According to r2SCAN+rVV10, the tetragonal BiIn$_{4}$Te$_{2}$(101) surface in I4$_{1}$/amd has a surface energy σ of 0.3 J/m².
At the r²SCAN level, the (10-10) surface of BaLa3LuSi3O13 in P63 shows a surface energy σ of 1.4 J/m².
At the r²SCAN level, the tetragonal Ta$_{3}$O$_{2}$(100) surface in P4/mmm shows a surface energy σ of 1.6 J/m².
At the r²SCAN level, the tetragonal SnZn$_{2}$SiSb$_{4}$(110) surface in I$\bar{4}$ shows a surface energy σ of 0.7 J/m².
According to r²SCAN, the cubic ZrBaO$_{3}$(01$\bar{1}$2) surface in Pm$\bar{3}$m has a surface energy σ of 1.2 J/m².
According to r²SCAN, the monoclinic RuP$_{4}$(10$\bar{2}$) surface has a surface energy σ of 1.4 J/m².
At the r²SCAN level, the monoclinic V$_{3}$B$_{8}$(001) surface in C2/m shows a surface energy σ of 2.6 J/m².
At the r²SCAN level, the tetragonal CuFe(101) surface in P4/mmm shows a surface energy σ of 1.9 J/m².
According to r²SCAN, the tetragonal Ru$_{4}$TaZr$_{2}$Er(001) surface in P4/mmm has a surface energy σ of 2.3 J/m².
According to r²SCAN, the triclinic SrBrF$_{5}$(100) surface in P$\bar{1}$ has a surface energy σ of 0.2 J/m².
At the r2SCAN+rVV10 level, the (11-1) surface of (C2H6)(CH4)(HCl)2(PBrF2) in P1 (remark: perhaps lowered by a distortion) shows a surface energy σ of 0.1 J/m².
At the r²SCAN level, the cubic Cu$_{2}$HfSc(331) surface in Fm$\bar{3}$m shows a surface energy σ of 1.7 J/m².